DFT results

Compound, Space group, Case, Method, Result
orthorhombic ZnCd2LaP3, Cmcm, temperature: 300, HSE, "κph at 300 K along the most thermally conductive direction, from the BTE at the HSE06 level 7.04 W m⁻¹ K⁻¹; mean phonon thermal conductivity κph at 300 K for isotopically pure material (Boltzmann transport, HSE06) 5.37 W m⁻¹ K⁻¹; relative contribution of four-phonon processes to the scattering of heat-carrying modes at 300 K, from the Boltzmann transport equation with HSE06 7.7 %; thermal-conductivity-weighted median phonon mean free path at 300 K from HSE06 BTE calculations 28.8 nm; lattice contribution to the a-axis thermal conductivity at 300 K (HSE06 + BTE) 7.04 W m⁻¹ K⁻¹; κL along b at 300 K (BTE, HSE06) 7.04 W m⁻¹ K⁻¹"
orthorhombic ZrHf2N4, Cmcm, (130) slab, r²SCAN, surface energy 1.76 J m-2
La6(B3O9)(BO3)3, Pm, -, r²SCAN, shear modulus 61 GPa; elastic modulus 156 GPa
trigonal W7O26P2, P321, (0001) slab, r2SCAN+U, surface energy 0.13 J m-2
half-Heusler PdLuSb, -, -, r²SCAN, atomic volume 22.7 Å3/atom
orthorhombic germanium selenide, Cmcm, -, r2SCAN with spin-orbit coupling, "E_inv (r2SCAN, negative for inverted bands) -0.19 eV"
WBO3, C2/c, -, r2SCAN+U, shear modulus 128 GPa; elastic modulus 327 GPa
monoclinic ScS2, C2/m, -, r²SCAN, shear modulus 32 GPa; elastic modulus 79 GPa